First-principles data

Calculations on AlPdRh2 (No. 139) with r2SCAN yield a formation energy of -0.4 eV per atom.
With SG4, we obtain for Nb2Ta2CN2 (Imm2) a formation energy of -1.0 eV per atom.
Calculations on AcNaSe4Sr2 (No. 10) with MS-B86bl yield a formation energy of -1.9 eV per atom.
As measured, CdSe (α, P63mc) has a formation enthalpy of -146.8 kJ/mol (298.15 K, Knudsen/torsion effusion). Calculations on cubic cadmium selenide (No. 216) with PET-OMat-S (machine-learned potential) yield a formation energy of -0.6 eV per atom.
With PBEsol, we obtain for CdMgSTe3Zn2 (No. 8) a formation energy of -0.6 eV per atom.
Calculations on Cu8PdPt (No. 83) with MACE-MPA-0 (machine-learned potential) yield a formation energy of -0.1 eV per atom.
With PBEsol, we obtain for AlN2V4Zn (No. 187) a formation energy of -0.8 eV per atom.
Calculations on S6Sn2V (No. 148) with r²SCAN+rVV10 (remark: doubtful: it includes the strain energy of another functional's geometry) yield a formation energy of -0.7 eV per atom.
Calculations on BeHSbSr (No. 156) with RPA@r²SCAN yield a formation energy of -0.7 eV per atom.
With HSE06, we obtain for Sc2ZrAl6 (P6/mmm) (remark: doubtful: it includes the strain energy of another functional's geometry) a formation energy of -0.5 eV per atom.
Calculations on AlGaTe3 (No. 36) with SCAN+rVV10 yield a formation energy of -0.4 eV per atom.
Calculations on MgSSeSn (No. 12) with r²SCAN+rVV10+SOC yield a formation energy of -1.0 eV per atom.
Calculations on BaSrCaRuO6 (I-4) with LDA (remark: doubtful: it includes the strain energy of another functional's geometry) yield a formation energy of -2.5 eV per atom.
With PET-OMAD-S (machine-learned potential), we obtain for Ga3Ge4Zn (No. 44) (remark: doubtful: it relaxed to a cell whose proportions differ from the given one's by over 8%) a formation energy of 0.1 eV per atom.
With PET-MAD-S 1.6 (machine-learned potential), we obtain for F6GeInNa (No. 149) a formation energy of -2.6 eV per atom.
With r2SCAN, we obtain for InNaS2 (No. 160) a formation energy of -1.1 eV per atom.
Calculations on GePb3Sn4 (No. 25) with PET-OMat-S (machine-learned potential) yield a formation energy of 0.2 eV per atom.
Calculations on GeO6Zr2 (No. 8) with r²SCAN+D3(BJ) yield a formation energy of -2.9 eV per atom.
Calculations on AgCuLaY (No. 99) with HSE06 (remark: doubtful: it includes the strain energy of another functional's geometry) yield a formation energy of -0.3 eV per atom.
With r²SCAN+D3(BJ)-ATM, we obtain for BaSrGa4O8 (P-31m) a formation energy of -2.5 eV per atom.
Calculations on N4NbRu2Ta (No. 156) with WC (remark: doubtful: it includes the strain energy of another functional's geometry) yield a formation energy of -0.3 eV per atom.
Calculations on Ba2CaSe6Ta (No. 12) with r2SCAN yield a formation energy of -1.6 eV per atom.
Calculations on Ta2VN3 (P-62c) with r2SCAN yield a formation energy of -1.3 eV per atom.
With r2SCAN, we obtain for Al2CaSe4 (No. 66) a formation energy of -1.4 eV per atom.